SnPbGe2 in P-4m2, +1.5% uniaxial strain along [100] by PBE -> calculated band gap Eg 0.0 eV